Calculated properties

Within rev-vdW-DF2//r2SCAN+rVV10, the reaction Ti* + SiBr4(g) → [1 Si in Ti's place]* + TiBr4(g) at a top Ti atom (originally bonded to 5 O) on anatase TiO2(101) without adsorbates (1.55 nm² cell) (remark: not checked against measurements) is found to have a reaction energy of the conversion of -0.32 eV.